bare NiSi(010), in the setting Pnma, whose b is the shortest axis, surface Ni atom (bonded to H and 4 Si, and to Si of the adsorbate; 0.2 Å above the adsorbate-free surface's top heavy atom) beside intact adsorbed SiH3, coverage 0.89 per nm²; r2SCAN+rVV10 (remark: the thin slab distorts; the surface is metastable, as it has a lower form; at best metastable, as a reacted form is lower); bond length Ni-H 1.66 Å; shortest bond length Ni-Si 2.26 Å; longest bond length Ni-Si 2.41 Å; bond length Ni-Si (to the adsorbate) 2.50 Å